First-principles data

CsCuZnS₂ (space group Cmme, no. 67) / r2SCAN + SOC / valence-band spin splitting 0.00 meV / valence-band spin-splitting constant 0.00 eV Å / spin-orbit-induced spin splitting in the conduction band 0.00 meV / CB spin-splitting coefficient α 0.00 eV Å
InGaCl₄ (space group Pnma, no. 62) / r2SCAN + SOC / valence-band spin splitting 0.00 meV / valence-band spin-splitting constant 0.00 eV Å / spin-orbit-induced spin splitting in the conduction band 0.00 meV / CB spin-splitting coefficient α 0.00 eV Å
CuBS₂ (space group P2₁, no. 4) / r2SCAN + SOC / valence-band spin splitting 25 meV / spin-orbit-induced spin splitting in the conduction band 7 meV
K2BiSbS4 (space group P2/m) / r2SCAN + SOC / valence-band spin splitting 0.00 meV / valence-band spin-splitting constant 0.00 eV Å / spin-orbit-induced spin splitting in the conduction band 0.00 meV / CB spin-splitting coefficient α 0.00 eV Å
gibbsite Al(OH)₃ / r2SCAN + SOC / valence-band spin splitting 0.00 meV / valence-band spin-splitting constant 0.00 eV Å / spin-orbit-induced spin splitting in the conduction band 0.00 meV / CB spin-splitting coefficient α 0.00 eV Å
Sr₂CuReO₆ (space group C2/m, no. 12) / r2SCAN + SOC / valence-band spin splitting 0.00 meV / valence-band spin-splitting constant 0.00 eV Å / spin-orbit-induced spin splitting in the conduction band 0.00 meV / CB spin-splitting coefficient α 0.00 eV Å
Pb₃O₂(SO₄) (space group Cmcm, no. 63) / r2SCAN + SOC / valence-band spin splitting 0.00 meV / valence-band spin-splitting constant 0.00 eV Å / spin-orbit-induced spin splitting in the conduction band 0.00 meV / CB spin-splitting coefficient α 0.00 eV Å
KPaV₂O₈ (space group P3̄m1, no. 164) / r2SCAN + SOC / valence-band spin splitting 0.00 meV / valence-band spin-splitting constant 0.00 eV Å / spin-orbit-induced spin splitting in the conduction band 0.00 meV / CB spin-splitting coefficient α 0.00 eV Å
Li₂MgGeBr₆ (space group R3, no. 146) / r2SCAN + SOC / valence-band spin splitting 65 meV / spin-orbit-induced spin splitting in the conduction band 3 meV / CB spin-splitting coefficient α 0.06 eV Å
BiSnBS₄ (space group P2₁, no. 4) / r2SCAN + SOC / valence-band spin splitting 5 meV / spin-orbit-induced spin splitting in the conduction band 34 meV
Sr₂CaI₆ (space group C2/m, no. 12) / r2SCAN + SOC / valence-band spin splitting 0.00 meV / valence-band spin-splitting constant 0.00 eV Å / spin-orbit-induced spin splitting in the conduction band 0.00 meV / CB spin-splitting coefficient α 0.00 eV Å
Li₂CaSiSe₄ (space group I4̄2m, no. 121) / r2SCAN + SOC / valence-band spin splitting 0.00 meV / valence-band spin-splitting constant 0.07 eV Å / spin-orbit-induced spin splitting in the conduction band 0.00 meV
CsTlF₂ (space group C2/m, no. 12) / r2SCAN + SOC / valence-band spin splitting 0.00 meV / valence-band spin-splitting constant 0.00 eV Å / spin-orbit-induced spin splitting in the conduction band 0.00 meV / CB spin-splitting coefficient α 0.00 eV Å
C₅H₁₀N₁₀O₂ (space group P1̄, no. 2) / r2SCAN + SOC / valence-band spin splitting 0.00 meV / valence-band spin-splitting constant 0.00 eV Å / spin-orbit-induced spin splitting in the conduction band 0.00 meV / CB spin-splitting coefficient α 0.00 eV Å
Cd3V2O8 (space group Cmce) / r2SCAN + SOC / valence-band spin splitting 0.00 meV / valence-band spin-splitting constant 0.00 eV Å / spin-orbit-induced spin splitting in the conduction band 0.00 meV / CB spin-splitting coefficient α 0.00 eV Å
C₈H₆O₅Zn (space group C2/c, no. 15) / r2SCAN + SOC / valence-band spin splitting 0.00 meV / valence-band spin-splitting constant 0.00 eV Å / spin-orbit-induced spin splitting in the conduction band 0.00 meV / CB spin-splitting coefficient α 0.00 eV Å
BeAlH5 (space group C2/c) / r2SCAN + SOC / valence-band spin splitting 0.00 meV / valence-band spin-splitting constant 0.00 eV Å / spin-orbit-induced spin splitting in the conduction band 0.00 meV / CB spin-splitting coefficient α 0.00 eV Å
BaSrZnWO₆ (space group F4̄3m, no. 216) / r2SCAN + SOC / valence-band spin splitting 0.00 meV / spin-orbit-induced spin splitting in the conduction band 0.00 meV
Cs3Ge2Br3Cl4 (space group Imm2) / r2SCAN + SOC / valence-band spin splitting 1 meV / valence-band spin-splitting constant 0.28 eV Å / spin-orbit-induced spin splitting in the conduction band 1 meV / CB spin-splitting coefficient α 0.29 eV Å
orthorhombic-I HfO2 (space group Pbca) / r2SCAN + SOC / valence-band spin splitting 0.00 meV / valence-band spin-splitting constant 0.00 eV Å / spin-orbit-induced spin splitting in the conduction band 0.00 meV / CB spin-splitting coefficient α 0.00 eV Å
BaIn₂ZrCl₈ (space group P2/m, no. 10) / r2SCAN + SOC / valence-band spin splitting 0.00 meV / valence-band spin-splitting constant 0.00 eV Å / spin-orbit-induced spin splitting in the conduction band 0.00 meV / CB spin-splitting coefficient α 0.00 eV Å
VO₂F (space group Pnma, no. 62) / r2SCAN + SOC / valence-band spin splitting 0.00 meV / valence-band spin-splitting constant 0.00 eV Å / spin-orbit-induced spin splitting in the conduction band 0.00 meV / CB spin-splitting coefficient α 0.00 eV Å
Au₇P₁₀I (space group P3̄1m, no. 162) / r2SCAN + SOC / valence-band spin splitting 0.00 meV / valence-band spin-splitting constant 0.00 eV Å / spin-orbit-induced spin splitting in the conduction band 0.00 meV / CB spin-splitting coefficient α 0.00 eV Å
PbHgF₄ (space group I4/mcm, no. 140) / r2SCAN + SOC / valence-band spin splitting 0.00 meV / valence-band spin-splitting constant 0.00 eV Å / spin-orbit-induced spin splitting in the conduction band 0.00 meV / CB spin-splitting coefficient α 0.00 eV Å
KSnCl₃ (space group R3c, no. 161) / r2SCAN + SOC / valence-band spin splitting 5 meV / valence-band spin-splitting constant 0.15 eV Å / spin-orbit-induced spin splitting in the conduction band 90 meV / CB spin-splitting coefficient α 0.57 eV Å
RbMgAsS3 (space group P21/m) / r2SCAN + SOC / valence-band spin splitting 0.00 meV / valence-band spin-splitting constant 0.00 eV Å / spin-orbit-induced spin splitting in the conduction band 0.00 meV / CB spin-splitting coefficient α 0.00 eV Å
SrLaTcN4 (space group P21/m) / r2SCAN + SOC / valence-band spin splitting 0.00 meV / valence-band spin-splitting constant 0.00 eV Å / spin-orbit-induced spin splitting in the conduction band 0.00 meV / CB spin-splitting coefficient α 0.00 eV Å
C16H10N2O3 (space group P-1) / r2SCAN + SOC / valence-band spin splitting 0.00 meV / valence-band spin-splitting constant 0.00 eV Å / spin-orbit-induced spin splitting in the conduction band 0.00 meV / CB spin-splitting coefficient α 0.00 eV Å
Na₂H₂P₂O₆·6H₂O (space group C2/c, no. 15) / r2SCAN + SOC / valence-band spin splitting 0.00 meV / valence-band spin-splitting constant 0.00 eV Å / spin-orbit-induced spin splitting in the conduction band 0.00 meV / CB spin-splitting coefficient α 0.00 eV Å
Tl₂HgUS₄ (space group P2/m, no. 10) / r2SCAN + SOC / valence-band spin splitting 0.00 meV / valence-band spin-splitting constant 0.00 eV Å / spin-orbit-induced spin splitting in the conduction band 0.00 meV / CB spin-splitting coefficient α 0.00 eV Å
C₁₂H₁₀Na₂O₆P₂ (space group C2/c, no. 15) / r2SCAN + SOC / valence-band spin splitting 0.00 meV / valence-band spin-splitting constant 0.00 eV Å / spin-orbit-induced spin splitting in the conduction band 0.00 meV / CB spin-splitting coefficient α 0.00 eV Å
C₅H₅CuIN₃O (space group C2/c, no. 15) / r2SCAN + SOC / valence-band spin splitting 0.00 meV / valence-band spin-splitting constant 0.00 eV Å / spin-orbit-induced spin splitting in the conduction band 0.00 meV / CB spin-splitting coefficient α 0.00 eV Å